Computed values

[r2SCAN+rVV10] amorphous Si3N4 with 4.3 NH2 and 4.3 NH per nm², reaction [C2H3O2]* + Mo(NMe2)4 → NMe2* + [C2H3O2]Mo(NMe2)3 (Mo(NMe2)4 = tetrakis(dimethylamido)molybdenum) at a full inhibitor layer of acetic acid (bound by AcOH + NH2* → C2H3O2* + NH3; 4.3 per nm²), less one molecule per cell,, 1.16 nm² cell (remark: not checked against measurements; an unconfirmed saddle; its edge-sharing tetrahedra may be unusually reactive; one patch of a glass that a learned potential made; the slab has a lower form): transition-state energy (relative to the separated reactants) = 1.40 eV, activation barrier (from the adsorbed state) = 2.21 eV
[DFT (PBEsol)] 4H-SiC (P63mc), Na on Si's site, 4H polytype, quasi-cubic (k) Si site, neutral, 3 unpaired electrons (remark: from a small supercell, whose images affect the defect strongly): distance from Na to C (the 3 nearest C) = 2.19 Å, stretching force constant between Na and C (the 3 nearest C) = 5.2 eV/Å², distance from Na to C (the 4th nearest C) = 2.23 Å, stretching force constant between Na and C (the 4th nearest C) = 4.5 eV/Å²
[LAK on r2SCAN geometries] amorphous InGaZnO4, Ga atom (bonded to 4 O; 3.15 Å from the defect) at an O vacancy (charge 0; the missing O was bonded to 2 Ga and 1 Zn; nearest metals Ga at 2.3 Å, Zn at 2.7 Å, Ga at 3.1 Å, Ga at 3.2 Å and Zn at 3.5 Å) (remark: such values missed their lab check; a learned potential made the glass; includes a lasting rearrangement of the glass; the sign means little, as η is near 1): quadrupole coupling C_Q of ⁷¹Ga = -12.4 MHz
[r2SCAN+rVV10//rev-vdW-DF2] solid Ga(C13H20N2O2)Cl (C13H20N2O2 has SMILES CC([O-])=CC(C)=NCCCN=C(C)C=C(C)[O-]), 2 formula units per primitive cell of the P-1 molecular crystal (remark: the same calculation in rev-vdW-DF2 missed its lab check on differences between like compounds): static sublimation energy (no vibrations) = 160.1 kJ/mol, sublimation enthalpy at 298 K (estimated as the static energy minus 2RT) = 155.1 kJ/mol
[LAK on r2SCAN geometries] a-GaZnO (Ga:Zn = 1:1), Zn atom (neighbours O at 1.85 and 2.04 Å; nearest metal Ga at 2.76 Å; 2.39 Å from the defect) with the most spin in its sphere at an O vacancy holding one H (charge 0; as H on metal; the missing O was bonded to 2 Ga and 1 Zn; nearest metals Ga at 1.8 Å, Ga at 2.0 Å, Zn at 2.4 Å, Ga at 3.6 Å and Ga at 3.7 Å) (remark: not checked against measurements; a learned potential made the glass; the isotropic part lacks core polarization; this form is never the stable one in HSE06): isotropic ⁶⁷Zn hyperfine coupling = 688 MHz, principal ⁶⁷Zn hyperfine value (smallest in size) = 676 MHz, principal ⁶⁷Zn hyperfine value (middle in size) = 677 MHz, principal ⁶⁷Zn hyperfine value (largest in size) = 710 MHz
[r2SCAN+rVV10] amorphous SiO2 surface bearing 4.1 OH per square nanometer, etch step (*O)2Si(OH)2 + H2O(g) → (*O)Si(OH)3 + *OH (H2O breaking the Si-O back bond; once the site has reacted with 1 H2O), reacting Si initially has O nearest neighbors at 1.62, 1.63, 1.63 and 1.64 Å and loses its bond to the one at 1.63 Å, 1.45 nm² cell (remark: one patch of a glass that a learned potential made; one site of one small amorphous model; the surface is metastable, as it has a lower form): zero-point correction to the activation barrier (from the adsorbed state) = -0.08 eV, zero-point correction to the transition-state energy (relative to the separated reactants) = 0.04 eV, zero-point correction to the adsorption energy before reaction = 0.12 eV, zero-point correction to the reaction energy (from the separated reactants to the product) = 0.11 eV
[r2SCAN+rVV10] one N atom on free-standing pristine monolayer 1H-MoS2, at the transition state for passing through (remark: bonds of the sheet break open): distance from the sheet's mid-plane = 0.76 Å, Bader charge of N = -1.27 e, magnetic moment in the PAW sphere of N = 0.03 μB, shortest distance from the guest N to the sheet's S = 1.66 Å, shortest distance from the guest N to the sheet's Mo = 2.02 Å, largest displacement of an atom of the sheet = 0.34 Å
[r2SCAN+rVV10//PBE0-D3(BJ)] gas-phase reaction Al(N(CH3)2)2(dmap) → AlH(N(CH3)2)(dmap) + CH3NCH2, dmap: 1-dimethylamino-2-propoxide (remark: not checked against measurements): reaction enthalpy at 298 K = 167.8 kJ/mol
[r2SCAN+rVV10] dual cation-doped m-ZrO2 (P21/c) with Al on 3.12% and Y on 3.12% of cation sites and charge-compensating vacancies on 1.56% of O sites, σ = 0, single SQS configuration, Zr30AlYO63: effective coordination number of Al = 4.9, mean bond length of Al = 1.906 Å, effective coordination number of Zr = 6.6, mean bond length of Zr = 2.139 Å, effective coordination number of Y = 6.8, mean bond length of Y = 2.259 Å
[r2SCAN meta-GGA] Cu (Fm-3m), Mn on Cu's site at the top of the slip by 1/6[11-2] on (111): Bader charge of Mn (on the site nearest the fault plane) = 0.70 e, distance from Mn to its nearest atom (on the site nearest the fault plane) = 2.508 Å, Bader charge of Mn (far from the fault) = 0.70 e, distance from Mn to its nearest atom (far from the fault) = 2.555 Å, relaxation volume (far from the fault) = 3.5 Å³
[HSE06-D3(BJ)//r2SCAN+rVV10] amorphous HfO2 surface bearing 6.7 OH groups per nm², reaction O-H* + MoF6 → O-MoF5* + HF (with that O pulled off the surface), 1.19 nm² of surface per supercell (remark: r2SCAN+rVV10 missed its lab check on barriers; a higher saddle may lie on the way; a lower path may exist; includes a rearrangement of the surface; one patch of a glass that a learned potential made; other bonds change too): activation barrier (from the adsorbed state) = 0.90 eV
[rev-vdW-DF2] single Br dopant replacing a host atom 4.4 Å under the W(110) surface: height of Br above the clean surface's top atoms = -4.63 Å, displacement of Br from the lattice site = 0.21 Å, distance from Br to the nearest W = 2.58 Å, Bader charge of Br = -0.57 e, largest displacement of a host atom = 0.07 Å
[r2SCAN meta-GGA] Cu interstitial in a-Zr41Si11N48, initially placed in the largest voids and relaxed, averaged over sites (remark: this method missed its lab check; a learned potential made the glass; other atoms move most in some hops; single hops understate the barrier to diffusion): barrier of the easiest single hop = 0.62 eV, solution energy at the easiest hop's saddle (against bulk Cu) = 1.27 eV
[B2GP-PLYP-D3(BJ)//ωB97X-D3(BJ)] gas-phase dissociative electron attachment e⁻ + BCl(OtBu) → BCl⁻ + OtBu (remark: not checked against measurements): thermochemical threshold energy at 0 K = 4.43 eV
[r2SCAN+rVV10] single Cu adatom on a pseudomorphic Cu monolayer on Ru(0001) (remark: this method missed its lab check on metal adatoms; the added element's arrangement is assumed): adsorption energy from the free atom (negative if bound) = -3.252 eV
[B2GP-PLYP-D3(BJ)//ωB97X-D3(BJ)] gas-phase dissociative ionization e⁻ + TiCl(NMe2) → TiCl⁺ + NMe2 + 2 e⁻ (remark: not checked against measurements): thermochemical threshold energy at 0 K = 10.60 eV
[HSE06 hybrid DFT] HfO2 (polar orthorhombic, No. 29) doped with Sc and Ta on 12.5% and 12.5% of the cation sites respectively, σ = 0, Hf24Sc4Ta4O64 SQS (one configuration), monodomain, direction 1 = longest axis, direction 3 = +P defined from the fluorite structure (remark: not checked against measurements): elastic constant C11 = 344 GPa, elastic constant C22 = 411 GPa, elastic constant C33 = 404 GPa, elastic constant C23 = 127 GPa, elastic constant C13 = 91 GPa, elastic constant C12 = 129 GPa
[DD-RSH-CAM] zinc-blende indium monoarsenide (F-43m, No. 216), interstitial nitrogen (N_{i}): distance from the N atom to its nearest neighbour, As (charge +1) = 1.77 Å, distance from the N atom to its nearest neighbour, As (charge 0) = 1.77 Å
[CCSD(T)//PBE0-D3(BJ)] gas-phase reaction As(OMe)3 → AsH(OMe)2 + HCHO (remark: not checked against measurements): activation enthalpy at 298 K (one step) = 226.3 kJ/mol
[RPBE//rev-vdW-DF2] (110) dinickel silicide surface (Pnma, No. 62), outer planes as cut: Ni/Ni/Ni/Ni at depths of 0.0/0.4/0.6/1.0 Å, axes: 5.0 × 3.7 × 7.0 Å (remark: not checked against measurements): work function = 4.41 eV [measured: Ni2Si (Pnma): work function 4.94 eV]
[BEEF-vdW on rev-vdW-DF2 geometries] bare α-Al2O3(0001), ordered monolayer of the carboxylic acid C12H24O3 (R-COOH → RCOO* + H*, R = 11-hydroxyundecyl, H* on a surface anion) (remark: this kind of calculation missed its lab check): packing density with the lowest energy per molecule (out of 2.56, 3.41 and 5.11) = 3.41 molecules/nm²
[rev-vdW-DF2] Mo(PhEt) adsorbed on Mo(321), PhEt: ethylbenzene (remark: this method missed its lab check): formation energy (against Mo(s), CH4(g) and H2(g)) = 5.24 eV
[detailed balance with unit sticking on optB88-vdW//rev-vdW-DF2] HCHO/Rh(111) adsorption system (remark: the same calculation in rev-vdW-DF2 missed its lab check on binding energies): log10 of the desorption rate constant in s⁻¹ (200 °C) = 6.2, log10 of the desorption rate constant in s⁻¹ (300 °C) = 8.1, log10 of the desorption rate constant in s⁻¹ (400 °C) = 9.4
[ωB97M-V//ωB97X-D3(BJ)] gas-phase dissociation W(tBu)Cl5 → W(tBu)Cl4 + Cl (remark: not checked against measurements): bond dissociation energy at 0 K = 1.70 eV